First-principles data

HSE06 predicts that BaLaBS$_{4}$ (C2/m) has a ρ of 4.020 g cm⁻³, an average nearest-neighbor distance of 2.305 Å, a unit-cell edge length a of 14.57 Å, a unit-cell parameter b of 6.182 Å, a c-axis length of 7.752 Å and an interaxial angle β in the conventional cell of 100.7 degrees.

PBEsol predicts that TiOsPb intermetallic (Cmcm) has a ρ of 14.23 g cm⁻³, an average nearest-neighbor distance of 2.714 Å, a unit-cell edge length a of 4.640 Å, a unit-cell parameter b of 8.051 Å, a c-axis length of 5.563 Å and an average distance from the Os site to its 11 nearest neighbors of 2.885 Å.

PBEsol predicts that MgTaIr2 (P4/mmm) has a ρ of 15.80 g cm⁻³, an average nearest-neighbor distance of 2.714 Å, a unit-cell edge length a of 3.214 Å, a c-axis length of 6.000 Å and an average distance from the Ir site to its 14 nearest neighbors of 2.903 Å.

r2SCAN gives Cs$_{4}$HfO$_{4}$ (cesium hafnium oxide) (C2/m) a ρ of 5.537 g cm⁻³, an average nearest-neighbor distance of 2.419 Å, a unit-cell edge length a of 10.49 Å, a unit-cell parameter b of 6.948 Å, a c-axis length of 6.666 Å and an interaxial angle β in the conventional cell of 107.1 degrees.

r2SCAN predicts that Ir5Ni4 (I4/mmm) has a ρ of 17.05 g cm⁻³, an average nearest-neighbor distance of 2.603 Å, a unit-cell edge length a of 7.871 Å, a c-axis length of 3.760 Å and an average distance from the Ir site to its 12 nearest neighbors of 2.641 Å.

r2SCAN predicts that CdPbHg$_{4}$Zn$_{2}$Te$_{8}$ (Cm) has a ρ of 6.978 g cm⁻³, an average nearest-neighbor distance of 2.777 Å, a unit-cell edge length a of 30.98 Å, a unit-cell parameter b of 4.556 Å, a c-axis length of 7.744 Å and an interaxial angle β in the conventional cell of 98.17 degrees.

r2SCAN gives HgS (mercury sulfide) (R3m) a ρ of 7.413 g cm⁻³, an average nearest-neighbor distance of 2.566 Å, a unit-cell edge length a of 4.194 Å, a c-axis length of 30.79 Å and an average distance from the Hg site to its 4 nearest neighbors of 2.567 Å. Experimentally, HgS (red, P3121) has a density of 8.09 g/cm³ (298 K).

r2SCAN gives MgAl$_{2}$Nb$_{6}$C$_{3}$ (magnesium aluminum niobium carbide) (Cc) a ρ of 6.222 g cm⁻³, an average nearest-neighbor distance of 2.359 Å, a unit-cell edge length a of 5.384 Å, a unit-cell parameter b of 9.323 Å, a c-axis length of 14.40 Å and an interaxial angle β in the conventional cell of 97.14 degrees.

PBEsol gives Pb$_{3}$SnCd$_{2}$Te$_{6}$ (lead tin cadmium telluride) (P3m1) a ρ of 7.772 g cm⁻³, an average nearest-neighbor distance of 3.101 Å, a unit-cell edge length a of 4.448 Å, a c-axis length of 21.58 Å and an average distance from the Cd site to its 6 nearest neighbors of 3.032 Å.

r2SCAN predicts that MoNi$_{9}$Bi$_{2}$ intermetallic (P4/mmm) has a ρ of 10.98 g cm⁻³, an average nearest-neighbor distance of 2.549 Å, a unit-cell edge length a of 3.678 Å, a c-axis length of 11.65 Å and an average distance from the Bi site to its 12 nearest neighbors of 2.723 Å.

r2SCAN predicts that Cu$_{2}$GeTe$_{3}$ (Cm) (Cm-ordered) has a ρ of 5.968 g cm⁻³, an average nearest-neighbor distance of 2.560 Å, a unit-cell edge length a of 7.386 Å, a unit-cell parameter b of 12.71 Å, a c-axis length of 7.324 Å and an interaxial angle β in the conventional cell of 109.5 degrees. When Cu2GeTe3 (diamond type) is measured, the density is 6.14 g/cm³.

PBEsol predicts that Fe$_{5}$Ga$_{4}$Si (iron gallium silicide) (P4/mmm) has a ρ of 8.607 g cm⁻³, an average nearest-neighbor distance of 2.436 Å, a unit-cell edge length a of 2.810 Å, a c-axis length of 14.32 Å and a mean first-shell distance at the Ga site of 2.565 Å.

r2SCAN predicts that TiCoGe (Pnma) has a ρ of 7.311 g cm⁻³, an average nearest-neighbor distance of 2.436 Å, a unit-cell edge length a of 6.206 Å, a unit-cell parameter b of 3.778 Å, a c-axis length of 6.953 Å and an average distance from the Ti site to its 13 nearest neighbors of 2.816 Å.

r2SCAN gives Ca$_{3}$Mg$_{2}$Li$_{2}$P$_{4}$ (calcium magnesium lithium phosphide) (P$\bar{3}$m1) a ρ of 2.281 g cm⁻³, an average nearest-neighbor distance of 2.646 Å, a unit-cell edge length a of 4.236 Å, a c-axis length of 14.36 Å and an average distance from the Li site to its 3 nearest neighbors of 2.446 Å.

r2SCAN gives NbMo$_{2}$Ge$_{2}$Si$_{4}$ (Fmm2) a ρ of 6.983 g cm⁻³, an average nearest-neighbor distance of 2.637 Å, a unit-cell edge length a of 4.626 Å, a unit-cell parameter b of 8.051 Å, a c-axis length of 13.85 Å and an average distance from the Mo site to its 10 nearest neighbors of 2.670 Å.

r2SCAN predicts that Ta$_{2}$MoMn intermetallic (Fm$\bar{3}$m) has a ρ of 13.76 g cm⁻³, an average nearest-neighbor distance of 2.719 Å, a unit-cell edge length a of 6.280 Å and an average distance from the Mn site to its 8 nearest neighbors of 2.719 Å.

PBEsol predicts that CaPuO$_{4}$ (calcium plutonium oxide) (R$\bar{3}$m) has a ρ of 7.860 g cm⁻³, an average nearest-neighbor distance of 2.124 Å, a unit-cell edge length a of 3.837 Å, a c-axis length of 17.31 Å and an average distance from the Pu site to its 2 nearest neighbors of 1.942 Å.

r2SCAN+D3(BJ) predicts that WSeTe (P$\bar{1}$) (P$\bar{1}$-ordered) has a ρ of 9.039 g cm⁻³, an average nearest-neighbor distance of 2.610 Å, a unit-cell edge length a of 6.772 Å, a unit-cell parameter b of 6.971 Å and a c-axis length of 7.589 Å.

r2SCAN predicts that Cs$_{2}$KInCl$_{4}$ (cesium potassium indium chloride) (Cm) has a ρ of 3.067 g cm⁻³, an average nearest-neighbor distance of 3.061 Å, a unit-cell edge length a of 9.429 Å, a unit-cell parameter b of 9.667 Å, a c-axis length of 6.689 Å and an interaxial angle β in the conventional cell of 94.33 degrees.

PBEsol gives CrNi intermetallic (P4/mmm) a ρ of 8.564 g cm⁻³, an average nearest-neighbor distance of 2.412 Å, a unit-cell edge length a of 2.412 Å, a c-axis length of 3.689 Å and an average distance from the Ni site to its 12 nearest neighbors of 2.479 Å.

r2SCAN predicts that Ag$_{2}$ZnGeSe$_{2}$Te$_{2}$ (C2) has a ρ of 5.778 g cm⁻³, an average nearest-neighbor distance of 2.531 Å, a unit-cell edge length a of 13.98 Å, a unit-cell parameter b of 5.896 Å, a c-axis length of 5.865 Å and an interaxial angle β in the conventional cell of 114.3 degrees.

r2SCAN gives Au$_{4}$Li$_{3}$ intermetallic (Immm) a ρ of 12.35 g cm⁻³, an average nearest-neighbor distance of 2.715 Å, a unit-cell edge length a of 2.831 Å, a unit-cell parameter b of 3.775 Å, a c-axis length of 20.35 Å and an average distance from the Li site to its 12 nearest neighbors of 2.800 Å.

r2SCAN predicts that Cu3In2 (Cmce) has a ρ of 8.608 g cm⁻³, an average nearest-neighbor distance of 2.520 Å, a unit-cell edge length a of 5.162 Å, a unit-cell parameter b of 8.472 Å, a c-axis length of 7.415 Å and a shortest Cu nearest-neighbor distance of 2.425 Å.

r2SCAN gives Au2CuGa (P4/mmm) a ρ of 14.16 g cm⁻³, an average nearest-neighbor distance of 2.729 Å, a unit-cell edge length a of 4.244 Å, a c-axis length of 3.433 Å and an average distance from the Au site to its 12 nearest neighbors of 2.820 Å.